Simulation summary

## SiBr2Cl2(a) → SiBrCl2(a) + Br(a) step on the C49-TiSi2(021) slab terminated by Si (bulk cell with a < c < b)
rev-vdW-DF2 results
remark: not checked against measurements
reaction energy (each species adsorbed separately): -1.36 eV

## the reaction N2H4* → 2 NH2* on Mo(110) precovered with 6.2 Br per nm², 1.12 nm² cell
RPBE//rev-vdW-DF2 results
remark: not checked against measurements
reaction energy (each species adsorbed separately): -2.48 eV

## a-Ta2O5 (4.7 OH/nm²), reaction Hf(NO3)4 → Hf(NO3)3* + NO3* (with one of the surface's OH pulled off it and onto the Hf), 1.27 nm² cell
ωB97M-V//r2SCAN+rVV10 results
remark: not checked against measurements; one patch of a glass that a learned potential made; the slab has a lower form
reaction energy (from the separated reactants to the adsorbed products): -1.96 eV

## SiH2F_ads → SiH2_ads + F_ads on silicon-terminated tetragonal MoSi2(112)
rev-vdW-DF2 results
remark: not checked against measurements
reaction energy (each species adsorbed separately): -0.45 eV